- the reaction CH3CH* + O* → CH2CH* + OH* on Ru(10-11): rev-vdW-DF2 (remark: not checked against measurements) reaction energy (each species adsorbed separately) 0.33 eV
- the reaction Zn(N(CH3)2)(C2H5)* → Zn(C2H5)* + N(CH3)2* on Mo(110): RPBE//rev-vdW-DF2 (remark: this method puts whole depositions too far uphill) reaction energy (each species adsorbed separately) -0.43 eV